Calculated properties

GGA-PBEsol run on rhombohedral ordered Mg0.4Cd0.6Te(11-20) surface in R3m, film thickness 6.9 Å finished: EA = 3.61 eV
HSE06@PBE run on trigonal ordered Ga0.75Al0.25As(11-20) surface in P3m1, film thickness 6.0 Å finished: EA = 4.22 eV
r²SCAN run on Bi4Sb2Te9, neutral antisite Bi on the Sb sublattice (BiSb) in a sheet, 30-site supercell finished: EA = 4.32 eV
GGA-PBEsol run on IPZr, 2D sheet (remark: doubtful) finished: EA = 4.80 eV
RPBE run on rhombohedral ordered Mg0.25Cd0.75S0.25Se0.75(11-20) surface in R3m, film thickness 8.5 Å finished: EA = 3.80 eV
GGA-PBE run on GeSc2Se2Te2 in Imm2, (100) surface, 14.0 Å film finished: EA = 4.18 eV
GGA-PBEsol run on beta-tritin tetranitride(0001) surface in P6_3/m, film thickness 6.9 Å finished: EA = 5.07 eV
GGA-PBE run on tetragonal SnO2 (tin(IV) oxide) in P4_2/nmc, (100) surface, film thickness 14.4 Å finished: EA = 6.27 eV; vs experimental value: SnO2 (P42/mnm): electron affinity 4.9 eV
HSE run on BiSbTe3, neutral Te monovacancy (VTe) (next to 2 Bi and 1 Sb) in a sheet, 20-site supercell (remark: doubtful) finished: EA = 4.25 eV
WC run on S2SnZn, 2D sheet (remark: doubtful) finished: EA = 4.42 eV
GGA-PBEsol run on rhombohedral Be3HgS2Se2(11-20) surface in R3m, film thickness 5.5 Å finished: EA = 4.25 eV
GGA-PBEsol run on LiCaP in P-62m, (10-10) surface, 12.0 Å film finished: EA = 1.91 eV
LDA run on monoclinic AlBGaInSb4(010) surface in Cm, film thickness 10.7 Å finished: EA = 4.28 eV
rev-vdW-DF2 run on monoclinic NiO3P in C2/m, 2D sheet, thickness 1 layer (remark: not the ground state) finished: EA = 6.59 eV
r2SCAN+rVV10 run on In3GaN3As in P3m1, (11-20) surface, 3.6 Å film finished: EA = 3.94 eV
HSE run on BaCl2, (001) film, about 9 Å thick, with Br for the outermost Cl finished: EA = 1.47 eV